## H2 adsorbed on Ru(0001) precovered with 13.8 H per nm², 1.02 nm² cell
rev-vdW-DF2 results
shortest bond from adsorbate H to surface Ru: 1.72 Å
H-H bond length within the adsorbate: 0.95 Å